Y substituting for Sc (11-fold site) in Sc6WSb2 (space group P31m) (1 in 18) was studied in vdW-DF-cx (remark: doubtful: it includes the strain energy of another functional's geometry), where its substitutional energy equals -0.2 eV. The point defect Y_Ba (site 1 of 2) in 6H-barium ruthenate (1 in 6) was studied in DFT-r2SCAN, where its substitutional energy equals -1.0 eV. Within DFT-PBEsol, the point defect Cr_Mn in Mn1 Se4 Yb2 (space group I4₁/amd) (1 in 4) (remark: doubtful) is found to have a substitutional energy of 0.2 eV. P substituting for S in La2SeS (space group P4/mmm) (1 in 8) was studied in DFT-r2SCAN, where its substitutional energy equals 0.9 eV.